Simulation summary

compound & symmetry & case & method & calculated band gap [eV] \\
\hline
SnSiO4 & Cmmm, #65 & (010) biaxial strain, ε∥ = +1.5%, ε⊥ = 0 & PBE0@PBE & 4.32 \\
Fe5Co & P-3m1 & - & LDA & 0.00 \\
PbB2SiO6 & R-3 & - & r2SCAN & 5.03 \\
Ba2ZrNbO6 & P4/mmm, #123 & -0.8% equibiaxial strain in (100) & PBEsol & 0.00 \\